Formula & Theory & Remark & Substitutional Nb energy relative to the most stable Nb site there [eV] & Relative energy of the substitutional Nb–vacancy pair on Ru sites, referenced to the most stable Nb state there [eV] & ΔE$_{int}$ for Nb (interstitial or interstitialcy, relative to the most stable Nb state there) [eV] \\
\hline
Nb diffusion along the Σ7 (21-30)[0001] symmetric tilt grain boundary in hcp Ru & GGA-PBEsol & the same calculation in r2SCAN missed its lab check & 0.00 & 1.35 & 1.18 \\